According to transition-state theory on rev-vdW-DF2//r²SCAN+rVV10, the reaction C6H4N3* + H2O → benzotriazole + OH* at a full inhibitor layer of benzotriazole (bound by benzotriazole + OH* → C6H4N3* + H2O; 4.2 per nm²) on amorphous HfO₂ surface bearing 6.7 OH groups per nm² (1.19 nm² surface unit cell, gas-phase pressure of 10 Pa) (remark: r2SCAN+rVV10 missed its lab check on layers' densities and losses; one patch of a glass that a learned potential made; the loss may only thin the layer) has a log10 of the net turnover frequency in s⁻¹ at 150 °C, neglecting competing reactions of 4.3, a log10 of the net turnover frequency in s⁻¹ at 250 °C, neglecting competing reactions of 4.4, a log10 of the net turnover frequency in s⁻¹ at 350 °C, neglecting competing reactions of 4.5 and a log10 of the net turnover frequency in s⁻¹ at 450 °C, neglecting competing reactions of 4.5.

At the transition-state theory on optB88-vdW//r²SCAN+rVV10 level, MoO2Cl2 adsorbed on a full inhibitor layer of butylphosphonic acid (bound by BuPO3H2 + OH* → PC4H10O3* + H2O; 1.4 per nm²) on amorphous WO₃ with 4.1 × 10¹⁴ OH/cm² (model of W native oxide) (1.46 nm² supercell) (remark: not checked against measurements; one patch of a glass that a learned potential made; with estimated vibrations) shows an Arrhenius activation energy for molecular desorption (400 °C) of 0.71 eV, a 250 °C rate constant for desorption as the intact molecule, as log10(k/s⁻¹) of 11.1 and a 400 °C rate constant for desorption as the intact molecule, as log10(k/s⁻¹) of 12.7.

At the rev-vdW-DF2//r²SCAN+rVV10 level, dicarbonyl(methylcyclopentadienyl)(nitrosyl)molybdenum adsorbed on amorphous MoO₃ with 4.1 OH/nm² (model of the native oxide on Mo) (1.46 nm² supercell) (remark: not checked against measurements; one patch of a glass that a learned potential made) shows an adsorption energy for molecular (undissociated) adsorption, negative if favourable of -0.94 eV.

At the rev-vdW-DF2//r²SCAN+rVV10 level, the reaction [C5H14NSi]* + HfCl4 → Cl* + [C5H14NSi]HfCl3* at a full inhibitor layer of (dimethylamino)trimethylsilane (bound by SiMe3(NMe2) → SiC5H14N* + ½ H2; 2.0 per nm²) on pristine Rh(111) (0.99 nm² supercell) (remark: not checked against measurements; its electronic state is in doubt; r2SCAN+rVV10's magnetism here may be an artefact) shows an ETS − E(separated reactants) of 0.46 eV, a reaction barrier from the adsorbed state of 1.07 eV and an energy change of reaction from isolated reactants to adsorbed products of 0.05 eV.

According to transition-state theory on rev-vdW-DF2//r²SCAN+rVV10, the reaction OH* + Si(OH)(OtBu)3 → C12H27O4Si* + H2O (Si(OH)(OtBu)3 = tris(tert-butoxy)(hydroxy)silane) at a full inhibitor layer of (dimethylamino)trimethylsilane (bound by SiMe3(NMe2) + H* → SiC3H9* + C2H7N; 0.7 per nm²) on methylated amorphous SiO₂ with 2.8 × 10¹⁴ Si-CH₃/cm² and 1.4 × 10¹⁴ OH/cm² (SiOCH model) (1.45 nm² surface unit cell, gas-phase pressure of 10 Pa) (remark: not checked against measurements; one patch of a glass that a learned potential made; the slab may have a lower form; with estimated vibrations) has a log10 of the net turnover frequency in s⁻¹ at 150 °C, neglecting competing reactions of -14.6, a log10 of the net turnover frequency in s⁻¹ at 250 °C, neglecting competing reactions of -12.5 and a log10 of the net turnover frequency in s⁻¹ at 350 °C, neglecting competing reactions of -11.1.

According to HSE06-D3(BJ)//r²SCAN+rVV10, the reaction O-H* + Ru(cymene)(chd) → O-Ru(cymene)(chd·H)* (Ru(cymene)(chd) = (1,3-cyclohexadiene)(p-cymene)ruthenium) on wurtzite CoO(0001) with 5.7 bridging OH per nm² (a model of native cobalt oxide) (1.40 nm² supercell) (remark: r2SCAN+rVV10 missed its lab check on barriers; a lower path may exist) has a reaction barrier from the adsorbed state of 1.63 eV and an ETS − E(separated reactants) of 0.41 eV.

According to transition-state theory on rev-vdW-DF2//r²SCAN+rVV10, the reaction RuCpEt(CO)2 → Ru(C5H5)(CO)2* + Et* (RuCpEt(CO)2 = dicarbonyl(cyclopentadienyl)(ethyl)ruthenium) at a full inhibitor layer of bis(dimethylamino)dimethylsilane (bound by SiMe2(NMe2)2 → SiC4H12N* + C2H6N*; 1.1 per nm²), less one molecule per cell, on bare TiN(100) (1.78 nm² cell, gas at 10 Pa) (remark: not checked against measurements; its electronic state is in doubt; with estimated vibrations) has an Arrhenius activation energy Ea with the adsorbed state as initial state, T = 250 °C of 0.82 eV, a log10 k_fwd (k_fwd in s⁻¹, adsorbed reactant) at 250 °C of 6.9, a common logarithm of the rate coefficient for the reverse process (per second) at 250 °C of 0.7 and a log10 of the gross forward rate per site in s⁻¹ at 250 °C, not corrected for the reverse reaction of 0.1.

According to transition-state theory on rev-vdW-DF2//r²SCAN+rVV10, the reaction CoCp(CO)2 → C7H4CoO2* + H* (by C-H scission; CoCp(CO)2 = dicarbonyl(cyclopentadienyl)cobalt) on pristine Mo(110) (1.12 nm² surface unit cell, gas-phase pressure of 10 Pa) (remark: this method missed its lab check on sticking probabilities; with estimated vibrations) has a common logarithm of the rate coefficient for the reverse process (per second) at 250 °C of 6.3 and a log10 of the reactive sticking probability at 250 °C of 0.0.

At the transition-state theory on optB88-vdW//r²SCAN+rVV10 level, the reaction MoCl5 → MoCl4* + Cl* at a full inhibitor layer of aniline (bound by aniline → C6H6N* + ½ H2; 4.0 per nm²) on (2×2)-O/Ru(0001) with 1/4 ML of O at hcp sites (1.76 nm² surface unit cell, gas-phase pressure of 10 Pa) (remark: not checked against measurements; each molecule is taken to wait as the bound ion; from a constrained structure, not a true saddle; the adsorbed precursor is ionized, so this holds only at about one per cell; the product can fall back, so it assumes a further step that takes 1 s; the top may be a constrained point on the way into the layer; with estimated vibrations) shows a log10 of the net turnover frequency in s⁻¹ at 250 °C, neglecting competing reactions of -6.7, a log10 of the net turnover frequency in s⁻¹ at 400 °C, neglecting competing reactions of -7.6 and a log10 of the net turnover frequency in s⁻¹ at 550 °C, neglecting competing reactions of -8.8.

At the r²SCAN+rVV10 level, the reaction Ge-H* + Si3H8 → Ge-SiH2(SiH3)* + SiH4 on Si₀.₅Ge₀.₅(100)(2×1) at 1 ML H coverage (one H on each dimer atom) (1.22 nm² supercell) (remark: this method missed its lab check on barriers; one random arrangement of the alloy) shows a reaction barrier from the adsorbed state of 2.04 eV and an ETS − E(separated reactants) of 1.59 eV.

According to rev-vdW-DF2//r²SCAN+rVV10, the reaction MoO2Cl2 → MoO2Cl* + Cl* at a full inhibitor layer of butanethiol (bound by BuSH → C4H9S* + ½ H2; 6.1 per nm²) on pristine W(110) (1.48 nm² supercell) (remark: not checked against measurements; the inhibitors move aside, over an unknown barrier; the top may be a constrained point on the way into the layer) has an ETS − E(separated reactants) of 2.15 eV.

At the transition-state theory on optB88-vdW//r²SCAN+rVV10 level, the reaction [C6H6N]* + Ta(NtBu)(NMe2)3 → NMe2* + [C6H6N]Ta(NtBu)(NMe2)2 (Ta(NtBu)(NMe2)3 = (tert-butylimido)tris(dimethylamido)tantalum) at a full inhibitor layer of aniline (bound by aniline → C6H6N* + ½ H2; 5.4 per nm²) on pristine Cu(111) (1.48 nm² surface unit cell, gas-phase pressure of 10 Pa) (remark: not checked against measurements; a surface atom is drawn up, over an unknown barrier; with estimated vibrations) shows an Arrhenius activation energy for product desorption into the gas phase at 250 °C of 1.66 eV and a log10(k_des/s⁻¹) of the gaseous product at 250 °C of 4.0.

According to optB88-vdW//r²SCAN+rVV10, the reaction MoOCl3* + H2 → MoHCl3(OH)* on disordered RuO2 layer on Ru(0001), with 3.8 OH per nm² (a model of ruthenium's native oxide), carrying the product of O-H* + MoOCl4 → O-MoOCl3* + HCl (1.57 nm² supercell) (remark: not checked against measurements; its electronic state is in doubt; one patch of a glass that a learned potential made) has a reaction barrier from the adsorbed state of 1.31 eV, an ETS − E(separated reactants) of 1.21 eV and an energy change of reaction from isolated reactants to adsorbed products of 0.39 eV.

According to r²SCAN+rVV10, the reaction N-H* + HfCl4 → N-HfCl3* + HCl at a full inhibitor layer of octylphosphonic acid (bound by OctPO3H2 + NH2* → PC8H18O3* + NH3; 4.3 per nm²), less one molecule per cell, on amorphous Si₃N₄ with surface densities of 4.3 NH₂ and 4.3 NH per nm² (1.16 nm² supercell) (remark: one patch of a glass that a learned potential made; the reference layer relaxed to a lower form; the slab has a lower form) has a Bader partial charge on the reacting H atom in the transition-state structure of 0.43 e, a Bader partial charge on the reacting Hf atom in the transition-state structure of 2.52 e and a Bader partial charge on the reacting Cl atom in the transition-state structure of -0.58 e.

At the transition-state theory on HSE06-D3(BJ)//r²SCAN+rVV10 (no better than guessing on published processes) level, the initial uptake of bis(acetylacetonato)dicarbonylruthenium with no inhibitor on amorphous Si3N4 with 4.3 NH2 and 4.3 NH per nm² versus amorphous SiO2 with 4.1 OH per nm² (precursor at 10 Pa) (remark: r2SCAN+rVV10 missed its lab check on sticking probabilities; first steps on ideal surfaces, not a film's selectivity; one patch of a glass that a learned potential made; the limits are for a further step that takes 1 s or no time; the slab has a lower form; this approach missed its lab check on selectivity; uptake on Si3N4 may be too low; uptake on SiO2 is rough) shows a lower-bound log₁₀ uptake-rate ratio, Si₃N₄/SiO₂, at 150 °C of -7.7 and an upper limit of log10 of the uptake rate on Si₃N₄ over that on SiO₂ at 150 °C of -0.8.